Calculated properties

formula; symmetry; system; method; remark; result
iridium (Ir); Fm-3m; F hopping between interstitial positions, F in 6-fold Ir coordination at the rate-determining saddle point for three-dimensional diffusion; r2SCAN; rough, from a coarse k-mesh; trace of the relaxation volume tensor 14.7 Å^3
HZO (HfZrO4); Pc; complex of substitutional Al on the Hf site and substitutional C on the O site, ordered alloy, lowest-energy configuration for each charge state; HSE06; not checked against measurements; Ω_rel at q = 0 4.5 Å^3
IGZO (InGaZnO4); P2/m; substitutional Li on the Zn site, cation-ordered cell, minimum-energy defect configuration for every charge state; HSE06; not checked against measurements; "relaxation volume ΔV_rel of the -1 charge state, Fermi energy at the valence band edge -3.6 Å^3; relaxation volume for q = -1, E_F at the CBM -7.3 Å^3; linear strain dependence of the formation energy under in-plane biaxial tension on (001), defect charge -1, Fermi level pinned at the valence band edge -55 meV/%; strain sensitivity of the charged-state formation energy at the VBM, q = -1, uniaxial tensile stress along [100], signed per unit tensile strain -12 meV/%"
bixbyite yttria; -; complex of substitutional N on the O site and an Y vacancy, lowest-energy configuration for each charge state; r2SCAN; not checked against measurements; "relaxation volume ΔV_rel of the +2 charge state, Fermi energy at the valence band edge 3.2 Å^3; relaxation volume for q = +2, E_F at the CBM 11.9 Å^3; minimum dE_f/dε over defect orientations for biaxial tensile strain in the (001) plane, q = +2, E_F at the VBM -40 meV/%; maximum dE_f/dε over defect orientations for biaxial tensile strain in the (001) plane, q = +2, E_F at the VBM -15 meV/%; strain derivative of the defect formation energy for uniaxial stress along [110] (tensile strain positive), charge state +2, E_F at the VBM, minimum over defect orientations -44 meV/%; formation energy change per unit tensile strain under [110] uniaxial stress, highest value over orientations, q = +2, E_F at the valence band maximum 32 meV/%"
silicon (Si); -; complex of an In substitutional and the vacancy, lowest-energy configuration for each charge state; r2SCAN; the spin is unsure; "relaxation volume ΔV_rel of the -1 charge state, Fermi energy at the valence band edge -11.5 Å^3; relaxation volume for q = -1, E_F at the CBM -8.7 Å^3; linear strain dependence of the formation energy under in-plane biaxial tension on (001), defect charge -1, Fermi level pinned at the valence band edge 88 meV/%; strain derivative of the defect formation energy for uniaxial stress along [110] (tensile strain positive), charge state -1, E_F at the VBM, minimum over defect orientations -20 meV/%; formation energy change per unit tensile strain under [110] uniaxial stress, highest value over orientations, q = -1, E_F at the valence band maximum 102 meV/%"
sapphire (aluminum oxide); -; complex of substitutional Ge on the Al site and interstitial H, lowest-energy configuration for each charge state; DD-r2SCAN; not checked against measurements; "relaxation volume ΔV_rel of the -2 charge state, Fermi energy at the valence band edge 18.4 Å^3; relaxation volume for q = -2, E_F at the CBM 2.3 Å^3; linear strain dependence of the formation energy under in-plane biaxial tension on (001), defect charge -2, Fermi level pinned at the valence band edge -720 meV/%; strain sensitivity of the charged-state formation energy at the VBM, q = -2, uniaxial tensile stress along [100], signed per unit tensile strain -254 meV/%"
rutile germania; P4_2/mnm; interstitial Cl, most stable configuration on the diffusion path; r2SCAN; "a rival form or path lies close; not checked against measurements"; "relaxation volume ΔV_rel of the +1 charge state, Fermi energy at the valence band edge 22.7 Å^3; relaxation volume for q = +1, E_F at the CBM 31.0 Å^3"
β-Ga2O3; C2/m; Si on Ga's site next to interstitial O, in its lowest form at each charge; DD-r2SCAN; not checked against measurements; "relaxation volume ΔV_rel of the +1 charge state, Fermi energy at the valence band edge 6.6 Å^3; relaxation volume for q = +1, E_F at the CBM 13.8 Å^3; linear strain dependence of the formation energy under in-plane biaxial tension on (001), defect charge +1, Fermi level pinned at the valence band edge 31 meV/%; strain sensitivity of the charged-state formation energy at the VBM, q = +1, uniaxial tensile stress along [100], signed per unit tensile strain 3 meV/%"
TiSi; Pnma; Ti on Si's site paired with interstitial Si, lowest such form found; r2SCAN; -; "Ω_rel (supercell size: 96 sites) 24.9 Å^3; Bader charge of the Ti antisite atom 0.81 e; local magnetic moment on the Ti antisite atom 0.44 Bohr magnetons; QTAIM charge of the Si interstitial atom -1.27 e"
bixbyite indium(III) oxide; Ia-3; substitutional Li on the In site, lowest-energy configuration for each charge state; HSE06; not checked against measurements; "relaxation volume ΔV_rel of the -2 charge state, Fermi energy at the valence band edge 0.8 Å^3; relaxation volume for q = -2, E_F at the CBM -11.1 Å^3; minimum dE_f/dε over defect orientations for biaxial tensile strain in the (001) plane, q = -2, E_F at the VBM -13 meV/%; maximum dE_f/dε over defect orientations for biaxial tensile strain in the (001) plane, q = -2, E_F at the VBM -5 meV/%; strain derivative of the defect formation energy for uniaxial stress along [110] (tensile strain positive), charge state -2, E_F at the VBM, minimum over defect orientations -9 meV/%; formation energy change per unit tensile strain under [110] uniaxial stress, highest value over orientations, q = -2, E_F at the valence band maximum 4 meV/%"
boron nitride (BN); F-43m; complex of a B vacancy and a N vacancy, lowest-energy configuration for each charge state; HSE06; not checked against measurements; "Ω_rel at q = 0 3.8 Å^3; formation energy sensitivity to equibiaxial tensile strain in the (001) plane for the defect with charge 0, ∂E_form/∂ε -150 meV/%; minimum ∂E_form/∂ε over orientations, uniaxial tension along [110] with lateral relaxation, charge state 0 -134 meV/%; dE_f/dε for uniaxial stress ∥ [110] (ε > 0 in tension, q = 0, max. over orientations) -17 meV/%"
molybdenum (Mo); -; complex of a Mn substitutional and the vacancy, most stable configuration on the diffusion path; PBEsol; "a rival form or path lies close; this method missed its lab check"; trace of the relaxation volume tensor -9.2 Å^3
zirconium disilicide (ZrSi2); Cmcm; off-center Cl_Zr; r2SCAN; -; "Ω_rel (supercell size: 216 sites) 11.3 Å^3; nearest defect atom–Si distance 2.15 Å; Δr(Cl), displacement of the defect atom from the site centre 1.27 Å; Bader charge of the Cl defect atom -0.87 e"
θ-copper dialuminide; -; substitutional P on the Al site; PBEsol; not checked against measurements; "trace of the relaxation volume tensor -2.4 Å^3; formation energy sensitivity to equibiaxial tensile strain in the (001) plane, ∂E_form/∂ε 67 meV/%; strain derivative of the defect formation energy under uniaxial tension along [100] 22 meV/%"
3C-SiC; F-43m; Al on Si's site, in its lowest form at each charge; r2SCAN; not checked against measurements; "Ω_rel at q = 0 3.6 Å^3; formation energy sensitivity to equibiaxial tensile strain in the (001) plane for the defect with charge 0, ∂E_form/∂ε -69 meV/%; minimum ∂E_form/∂ε over orientations, uniaxial tension along [110] with lateral relaxation, charge state 0 -60 meV/%; dE_f/dε for uniaxial stress ∥ [110] (ε > 0 in tension, q = 0, max. over orientations) -13 meV/%"
monoclinic HfO2; P21/c; interstitial H next to interstitial O, in its lowest form at each charge; HSE06; not checked against measurements; "relaxation volume ΔV_rel of the -1 charge state, Fermi energy at the valence band edge 4.6 Å^3; relaxation volume for q = -1, E_F at the CBM 4.6 Å^3; linear strain dependence of the formation energy under in-plane biaxial tension on (001), defect charge -1, Fermi level pinned at the valence band edge -30 meV/%; strain sensitivity of the charged-state formation energy at the VBM, q = -1, uniaxial tensile stress along [100], signed per unit tensile strain -4 meV/%"
B1 tantalum monocarbide; -; substitutional O on the C site; r2SCAN; not checked against measurements; "trace of the relaxation volume tensor 1.5 Å^3; formation energy sensitivity to equibiaxial tensile strain in the (001) plane, ∂E_form/∂ε -52 meV/%; strain derivative of the defect formation energy under uniaxial tension along [100] -22 meV/%"
rhombohedral LAO; R-3c; complex of interstitial H and interstitial H, lowest-energy configuration for each charge state; HSE06; "rough, as the host's stress is far from linear; not checked against measurements"; "Ω_rel at q = 0 7.9 Å^3; formation energy sensitivity to equibiaxial tensile strain in the (001) plane for the defect with charge 0, ∂E_form/∂ε -64 meV/%; minimum ∂E_form/∂ε over orientations, uniaxial tension along [100] with lateral relaxation, charge state 0 -95 meV/%; dE_f/dε for uniaxial stress ∥ [100] (ε > 0 in tension, q = 0, max. over orientations) 46 meV/%"
osmium (Os); P6_3/mmc; interstitial O, most favorable position, O 4-fold coordinated by Os; r2SCAN; rough, from a coarse k-mesh; trace of the relaxation volume tensor 11.2 Å^3
CuAu-I ordered InGaAs2; P-4m2; vacancy of In, an ordered alloy, in its lowest form at each charge; DD-r2SCAN; not checked against measurements; "relaxation volume ΔV_rel of the -1 charge state, Fermi energy at the valence band edge -26.2 Å^3; relaxation volume for q = -1, E_F at the CBM -42.1 Å^3; linear strain dependence of the formation energy under in-plane biaxial tension on (001), defect charge -1, Fermi level pinned at the valence band edge 256 meV/%; dE_f/dε under uniaxial stress ∥ [100] (tetragonal setting, tensile ε > 0, charge state -1, E_F = E_VBM) 126 meV/%"
hcp Co; P63/mmc; Be on Co's site; PBEsol; the same calculation in RPBE missed its lab check; "trace of the relaxation volume tensor -2.5 Å^3; formation energy sensitivity to equibiaxial tensile strain in the (001) plane, ∂E_form/∂ε 58 meV/%; strain derivative of the defect formation energy under uniaxial tension along [100] 17 meV/%"
tungsten (W); Im-3m; Ga substitutional; r2SCAN; -; "Ω_rel (supercell size: 216 sites) -1.4 Å^3; nearest defect atom–W distance 2.77 Å; Bader charge of the Ga defect atom -0.03 e"
alpha-quartz silicon dioxide; -; interstitial C, lowest-energy configuration for each charge state; r2SCAN; not checked against measurements; "relaxation volume ΔV_rel of the -2 charge state, Fermi energy at the valence band edge 9.7 Å^3; relaxation volume for q = -2, E_F at the CBM -20.2 Å^3; linear strain dependence of the formation energy under in-plane biaxial tension on (001), defect charge -2, Fermi level pinned at the valence band edge -82 meV/%; strain derivative of the defect formation energy for uniaxial stress along [100] (tensile strain positive), charge state -2, E_F at the VBM, minimum over defect orientations -69 meV/%; formation energy change per unit tensile strain under [100] uniaxial stress, highest value over orientations, q = -2, E_F at the valence band maximum -11 meV/%"
cubic RhSi; P2_13; off-center substitutional Cl at the Rh site; r2SCAN; -; "Ω_rel (supercell size: 216 sites) 10.0 Å^3; nearest defect atom–Si distance 2.32 Å; Δr(Cl), displacement of the defect atom from the site centre 0.73 Å; Bader charge of the Cl defect atom -0.97 e"